Computed values

a-InGaZnO4 cooled at a rate of 270 × 10¹² K/s, O atom (bonded to 1 In, 1 Ga and 1 Zn; 3.90 Å from the defect) at interstitial H (charge -1; as H on metal; nearest metals In at 1.9 Å, In at 1.9 Å, Zn at 2.9 Å, Ga at 3.1 Å and Zn at 3.7 Å) by r²SCAN (remark: such values missed their lab check; a learned potential made the glass; usually not the lowest form at this charge) -> ¹⁷O quadrupole coupling constant (C_Q) 5.61 MHz, asymmetry ηQ of the quadrupole coupling tensor 0.39
a-In–Ga–Zn–O with cation ratio In:Ga:Zn = 4:1:1, O atom (bonded to 1 In and 2 Zn at 1.92 to 2.04 Å), defect-free, quenched sample 3 by r²SCAN (remark: such values missed their lab check; a learned potential made the glass; the sign means little, as η is near 1) -> ¹⁷O quadrupole coupling constant (C_Q) -4.03 MHz, asymmetry ηQ of the quadrupole coupling tensor 0.99
a-In–Ga–Zn–O with cation ratio In:Ga:Zn = 10:1:1, O atom (bonded to 3 In and 1 Ga; to 2 In and 1 Ga without the defect; 2.93 Å from the defect) at interstitial H (charge -1; as H on metal; nearest metals In at 1.8 Å, In at 1.9 Å, Ga at 3.1 Å, Ga at 3.3 Å and In at 3.3 Å) by HSE06 on r2SCAN geometries (remark: such values missed their lab check; a learned potential made the glass; usually not the lowest form at this charge; includes a lasting rearrangement of the glass) -> ¹⁷O quadrupole coupling constant (C_Q) 3.23 MHz
a-In–Ga–Zn–O with cation ratio In:Ga:Zn = 4:2:3, O atom (bonded to 3 In and 1 Zn; 3.55 Å from the defect) at an O vacancy holding two H (charge +2; as one H on metal and a hydroxyl; the missing O was bonded to 2 In and 2 Ga; nearest metals Ga at 1.8 Å, Ga at 2.2 Å, In at 2.4 Å, In at 2.5 Å and Zn at 3.5 Å) by r²SCAN (remark: such values missed their lab check; a learned potential made the glass) -> ¹⁷O quadrupole coupling constant (C_Q) -1.45 MHz, asymmetry ηQ of the quadrupole coupling tensor 0.60
non-crystalline In-Ga oxide of metal composition In:Ga = 3:1, O atom (bonded to 3 In at 2.07 to 2.14 Å), defect-free, quenched sample 3 by LAK on r2SCAN geometries (remark: such values missed their lab check; a learned potential made the glass) -> ¹⁷O quadrupole coupling constant (C_Q) 3.79 MHz
a-In–Ga–Zn–O with cation ratio In:Ga:Zn = 2:3:1, O atom (bonded to 2 In and 2 Ga; 2.85 Å from the defect) at interstitial H (charge -1; as H on metal; nearest metals In at 1.8 Å, In at 2.1 Å, Ga at 2.9 Å, In at 3.0 Å and Ga at 3.4 Å) by HSE06 on r2SCAN geometries (remark: such values missed their lab check; a learned potential made the glass; usually not the lowest form at this charge) -> ¹⁷O quadrupole coupling constant (C_Q) 3.60 MHz
a-In–Ga–Zn–O with cation ratio In:Ga:Zn = 3:1:2, O atom (neighbours Zn at 1.94 Å (which has 3 O), Zn at 1.97 Å (4 O), Zn at 1.99 Å (4 O), Zn at 2.00 Å (4 O); 3.18 Å from the defect) at an O vacancy (charge 0; the missing O was bonded to 1 In, 1 Ga and 2 Zn; nearest metals Ga at 1.8 Å, Zn at 1.9 Å, Zn at 2.4 Å, In at 2.5 Å and In at 3.4 Å) by r²SCAN (remark: such values missed their lab check; a learned potential made the glass) -> ¹⁷O quadrupole coupling constant (C_Q) -1.32 MHz, asymmetry ηQ of the quadrupole coupling tensor 0.60
amorphous In-Ga oxide (In:Ga = 1:5), O atom (bonded to 2 In and 2 Ga; 2.55 Å from the defect) at an O vacancy holding one H (charge -1; as H on metal; the missing O was bonded to 1 In and 3 Ga; nearest metals Ga at 1.5 Å, Ga at 2.1 Å, Ga at 2.1 Å, In at 2.3 Å and In at 3.5 Å) by r²SCAN (remark: such values missed their lab check; a learned potential made the glass; metals trap two of the electrons, and in HSE06 such forms are almost never as stable as charge +1) -> ¹⁷O quadrupole coupling constant (C_Q) -2.46 MHz, asymmetry ηQ of the quadrupole coupling tensor 0.23
non-crystalline In-Zn oxide of metal composition In:Zn = 1:3, O atom (bonded to 1 In and 3 Zn; 3.56 Å from the defect) at an O vacancy holding one H (charge +1; as H on metal; the missing O was bonded to 1 In and 3 Zn; nearest metals In at 1.9 Å, Zn at 2.0 Å, Zn at 2.0 Å, Zn at 2.3 Å and Zn at 3.4 Å) by r²SCAN (remark: such values missed their lab check; a learned potential made the glass; includes a lasting rearrangement of the glass) -> ¹⁷O quadrupole coupling constant (C_Q) 4.22 MHz, asymmetry ηQ of the quadrupole coupling tensor 0.38
amorphous Ga-Zn oxide (Ga:Zn = 1:5), O atom (neighbours Ga at 1.81 Å (which has 5 O), Ga at 1.83 Å (4 O), Zn at 1.92 Å (4 O); 3.01 Å from the defect) at an O vacancy holding one H (charge -1; as H on metal; the missing O was bonded to 2 Ga and 1 Zn; nearest metals Ga at 1.7 Å, Zn at 1.8 Å, Ga at 2.5 Å, Zn at 3.1 Å and Zn at 3.3 Å) by HSE06 on r2SCAN geometries (remark: such values missed their lab check; a learned potential made the glass; metals trap two of the electrons, and in HSE06 such forms are almost never as stable as charge +1) -> ¹⁷O quadrupole coupling constant (C_Q) 4.13 MHz, asymmetry ηQ of the quadrupole coupling tensor 0.46
amorphous In-Ga-Zn oxide (In:Ga:Zn = 1:1:2), O atom (bonded to 4 In at 2.15 to 2.41 Å), defect-free, quenched sample 3 by LAK on r2SCAN geometries (remark: such values missed their lab check; a learned potential made the glass) -> ¹⁷O quadrupole coupling constant (C_Q) -1.79 MHz
a-In–Ga–Zn–O with cation ratio In:Ga:Zn = 2:1:1, O atom (bonded to 2 In and 2 Zn at 2.04 to 2.15 Å), defect-free, quenched sample 4 by r2SCAN with semicore states (remark: such values missed their lab check; a learned potential made the glass; the sign means little, as η is near 1) -> ¹⁷O quadrupole coupling constant (C_Q) -3.68 MHz
a-In–Ga–Zn–O with cation ratio In:Ga:Zn = 1:3:2, O atom (bonded to 1 In, 1 Ga and 1 Zn at 1.83 to 2.09 Å), defect-free, quenched sample 3 by LAK on r2SCAN geometries (remark: such values missed their lab check; a learned potential made the glass) -> ¹⁷O quadrupole coupling constant (C_Q) 4.83 MHz
a-In–Ga–Zn–O with cation ratio In:Ga:Zn = 2:1:3, O atom (bonded to 2 In and 2 Zn at 2.02 to 2.22 Å), defect-free, quenched sample 1 by r2SCAN with semicore states (remark: such values missed their lab check; a learned potential made the glass) -> ¹⁷O quadrupole coupling constant (C_Q) 3.03 MHz
amorphous Ga2O3 (a-Ga2O3), O atom (bonded to 3 Ga at 1.87 to 1.89 Å), defect-free, quenched sample 3 by r²SCAN (remark: such values missed their lab check; a learned potential made the glass) -> ¹⁷O quadrupole coupling constant (C_Q) 6.14 MHz, asymmetry ηQ of the quadrupole coupling tensor 0.07
non-crystalline Ga-Zn oxide of metal composition Ga:Zn = 5:1, O atom (neighbours Ga at 1.81 Å (which has 4 O), Ga at 1.86 Å (5 O), Ga at 2.29 Å (4 O); 2.44 Å from the defect) at interstitial H (charge -1; as H on metal; nearest metals Zn at 1.7 Å, Ga at 1.7 Å, Zn at 3.1 Å, Ga at 3.2 Å and Zn at 3.2 Å) by LAK on r2SCAN geometries (remark: such values missed their lab check; a learned potential made the glass; usually not the lowest form at this charge; includes a lasting rearrangement of the glass) -> ¹⁷O quadrupole coupling constant (C_Q) 4.88 MHz, asymmetry ηQ of the quadrupole coupling tensor 0.75
amorphous In2O3 (a-In2O3), O atom (bonded to 4 In; 3.23 Å from the defect) at an O vacancy (charge +2; the missing O was bonded to 3 In; nearest metals In at 2.2 Å, In at 2.6 Å, In at 2.7 Å, In at 3.4 Å and In at 3.7 Å) by HSE06 on r2SCAN geometries (remark: such values missed their lab check; a learned potential made the glass; includes a lasting rearrangement of the glass; the sign means little, as η is near 1) -> ¹⁷O quadrupole coupling constant (C_Q) 2.24 MHz
non-crystalline In-Zn oxide of metal composition In:Zn = 1:1, O atom (bonded to 2 In and 2 Zn; 3.34 Å from the defect) at an O vacancy holding two H (charge +2; as one H on metal and a hydroxyl; the missing O was bonded to 3 In and 1 Zn; nearest metals Zn at 1.9 Å, In at 2.2 Å, In at 2.2 Å, In at 2.7 Å and Zn at 3.3 Å) by r²SCAN (remark: such values missed their lab check; a learned potential made the glass; the structure isn't a minimum in HSE06) -> ¹⁷O quadrupole coupling constant (C_Q) -2.73 MHz, asymmetry ηQ of the quadrupole coupling tensor 0.84
non-crystalline Ga-Zn oxide of metal composition Ga:Zn = 1:1, O atom (bonded to 1 Ga and 2 Zn; 3.97 Å from the defect) at an O vacancy holding one H (charge +1; as H on metal; the missing O was bonded to 2 Ga and 1 Zn; nearest metals Zn at 1.9 Å, Ga at 2.1 Å, Ga at 2.2 Å, Ga at 3.2 Å and Zn at 3.2 Å) by LAK on r2SCAN geometries (remark: such values missed their lab check; a learned potential made the glass) -> ¹⁷O quadrupole coupling constant (C_Q) 4.70 MHz
amorphous In-Ga-Zn oxide (In:Ga:Zn = 2:1:2), O atom (bonded to 2 In, 1 Ga and 1 Zn; 3.74 Å from the defect) at an O vacancy holding one H (charge +1; as H on metal; the missing O was bonded to 1 In and 2 Ga; nearest metals Ga at 2.1 Å, Ga at 2.4 Å, In at 2.7 Å, Zn at 3.2 Å and Zn at 3.2 Å) by LAK on r2SCAN geometries (remark: such values missed their lab check; a learned potential made the glass) -> ¹⁷O quadrupole coupling constant (C_Q) -2.78 MHz
non-crystalline In-Ga oxide of metal composition In:Ga = 1:1, O atom (bonded to 1 In and 2 Ga; 3.48 Å from the defect) at an O vacancy (charge 0; the missing O was bonded to 1 In and 2 Ga; nearest metals Ga at 1.7 Å, Ga at 1.7 Å, In at 2.5 Å, In at 2.9 Å and Ga at 3.2 Å) by r²SCAN (remark: such values missed their lab check; a learned potential made the glass) -> ¹⁷O quadrupole coupling constant (C_Q) 3.92 MHz, asymmetry ηQ of the quadrupole coupling tensor 0.34
amorphous In-Ga-Zn oxide (In:Ga:Zn = 1:3:6), O atom (bonded to 1 Ga and 2 Zn at 1.86 to 1.96 Å), defect-free, quenched sample 4 by HSE06 on r2SCAN geometries (remark: such values missed their lab check; a learned potential made the glass) -> ¹⁷O quadrupole coupling constant (C_Q) 4.20 MHz
non-crystalline Ga-Zn oxide of metal composition Ga:Zn = 2:1, O atom (bonded to 1 Ga and 3 Zn; 3.45 Å from the defect) at an O vacancy holding one H (charge -1; as H on metal; the missing O was bonded to 2 Ga and 2 Zn; nearest metals Ga at 1.1 Å, Ga at 1.7 Å, Zn at 2.5 Å, Ga at 3.2 Å and Zn at 3.4 Å) by LAK on r2SCAN geometries (remark: such values missed their lab check; a learned potential made the glass; metals trap two of the electrons, and in HSE06 such forms are almost never as stable as charge +1; includes a lasting rearrangement of the glass; the sign means little, as η is near 1) -> ¹⁷O quadrupole coupling constant (C_Q) 3.51 MHz
a-In–Ga–Zn–O with cation ratio In:Ga:Zn = 1:4:1, O atom (bonded to 1 In and 2 Ga at 1.86 to 2.23 Å), defect-free, quenched sample 1 by r²SCAN (remark: such values missed their lab check; a learned potential made the glass; the sign means little, as η is near 1) -> ¹⁷O quadrupole coupling constant (C_Q) -2.17 MHz, asymmetry ηQ of the quadrupole coupling tensor 0.95